compound	functional	remark	result
an O vacancy holding one H in amorphous InGaZnO4 of low density (4.75 g/cm³)	HISS	a learned potential made the glass; not checked against measurements; some of its traps are shallow in r2SCAN, and may ionise in a larger cell	σ[ε(+1/-1)], site-to-site 0.29 eV; standard deviation of the (+1/-1) charge transition level over sites, after any downhill hop in each charge state 0.27 eV
O vacancy with two H inside, in amorphous InGaZnO (cation ratio In:Ga:Zn = 2:1:3)	DD-PBE0	a learned potential made the glass; not checked against measurements	σ[ε(+2/0)], site-to-site 0.18 eV; standard deviation of the (+2/0) charge transition level over sites, after any downhill hop in each charge state 0.20 eV
H_i in a-In-Zn-O (In:Zn = 1:2)	HSE06 (relaxed in HSE06)	a learned potential made the glass; not checked against measurements; the RPA puts such levels lower in energy; some of its traps are shallow in r2SCAN, and may ionise in a larger cell	σ[ε(+1/-1)], site-to-site 0.22 eV; standard deviation of the (+1/-1) charge transition level over sites, after any downhill hop in each charge state 0.22 eV; SD over sites of the (+1/-1) CTL (hydridic H only at q = -1) 0.19 eV
H_i in a-Ga-Zn-O (Ga:Zn = 1:2)	HSE06 (relaxed in HSE06)	a learned potential made the glass; not checked against measurements; the RPA puts such levels lower in energy; some of its traps are shallow in r2SCAN, and may ionise in a larger cell	σ[ε(+1/-1)], site-to-site 0.16 eV; standard deviation of the (+1/-1) charge transition level over sites, after any downhill hop in each charge state 0.17 eV
H_i in a-Ga-Zn-O (Ga:Zn = 1:1)	HISS	a learned potential made the glass; not checked against measurements; some of its traps are shallow in r2SCAN, and may ionise in a larger cell	σ[ε(+1/-1)], site-to-site 0.18 eV; standard deviation of the (+1/-1) charge transition level over sites, after any downhill hop in each charge state 0.17 eV
fluorine incorporated in place of oxygen in an amorphous oxide of In, Ga and Zn in the atomic ratio 2:1:1	HSE06 (relaxed in HSE06)	a learned potential made the glass; not checked against measurements; some sites trap no further electrons; some of its traps are shallow in r2SCAN, and may ionise in a larger cell	σ[ε(+1/-1)], site-to-site 0.36 eV
hydrogen interstitial defect in amorphous In-Ga-Zn oxide of metal composition In:Ga:Zn = 1:2:1	HSE06 (relaxed in HSE06)	a learned potential made the glass; not checked against measurements; the RPA puts such levels lower in energy	SD over sites of the (+1/-1) CTL (hydridic H only at q = -1) 0.25 eV
N on O's site in amorphous In-Ga-Zn oxide (In:Ga:Zn = 10:1:1)	DD-PBE0	a learned potential made the glass; not checked against measurements, and a related check on crystals missed; a single hole may be bound too weakly	σ[ε(+1/0)], site-to-site 0.31 eV; σ[ε(0/-1)], site-to-site 0.46 eV; RMS deviation of E(+1/0) − EV from its site average 0.28 eV; RMS deviation of E(0/-1) − EV from its site average 0.49 eV
oxygen interstitial defect in amorphous In-Ga-Zn oxide of metal composition In:Ga:Zn = 3:1:1	HSE06 hybrid DFT	a learned potential made the glass; not checked against measurements, and a related check on crystals missed	σ[ε(0/-2)], site-to-site 0.25 eV; RMS deviation of E(0/-2) − EV from its site average 0.24 eV
interstitial O in amorphous In-Zn oxide (In:Zn = 2:1)	r2SCAN meta-GGA	a learned potential made the glass; not checked against measurements, and a related check on crystals missed	σ[ε(0/-2)], site-to-site 0.17 eV; RMS deviation of E(0/-2) − EV from its site average 0.16 eV
one H substituting for O in amorphous In-Ga-Zn oxide (In:Ga:Zn = 1:3:2)	DD-PBE0	a learned potential made the glass; not checked against measurements; some of its traps are shallow in r2SCAN, and may ionise in a larger cell	σ[ε(+1/-1)], site-to-site 0.34 eV; standard deviation of the (+1/-1) charge transition level over sites, after any downhill hop in each charge state 0.29 eV
hydrogen interstitial defect in amorphous In-Ga-Zn oxide of metal composition In:Ga:Zn = 5:1:6	HSE06 (relaxed in HSE06)	a learned potential made the glass; not checked against measurements; the RPA puts such levels lower in energy	SD over sites of the (+1/-1) CTL (hydridic H only at q = -1) 0.16 eV
interstitial H in amorphous In-Ga-Zn oxide (In:Ga:Zn = 3:2:1)	HISS	a learned potential made the glass; not checked against measurements	SD over sites of the (+1/-1) CTL (hydridic H only at q = -1) 0.17 eV
nitrogen incorporated in place of oxygen in an amorphous oxide of In, Ga and Zn in the atomic ratio 2:2:1	r2SCAN meta-GGA	a learned potential made the glass; not checked against measurements, and a related check on crystals missed; a single hole may be bound too weakly	σ[ε(+1/0)], site-to-site 0.35 eV; σ[ε(0/-1)], site-to-site 0.34 eV; RMS deviation of E(+1/0) − EV from its site average 0.37 eV; RMS deviation of E(0/-1) − EV from its site average 0.37 eV
an O vacancy in amorphous In-Ga-Zn oxide (In:Ga:Zn = 2:1:2)	HISS	a learned potential made the glass; not checked against measurements; leaves out sites that trap nothing; some of its traps are shallow in r2SCAN, and may ionise in a larger cell	σ[ε(+2/0)], site-to-site 0.44 eV; standard deviation of the (+2/0) charge transition level over sites, after any downhill hop in each charge state 0.43 eV; site-to-site standard deviation of the ε(+2/0) charge-transition level, both charge states at the same site 0.34 eV
single N-for-O substitution in amorphous-phase Ga₂O₃	r2SCAN meta-GGA	a learned potential made the glass; not checked against measurements, and a related check on crystals missed	σ[ε(+1/-1)], site-to-site 0.25 eV; RMS deviation of E(+1/-1) − EV from its site average 0.28 eV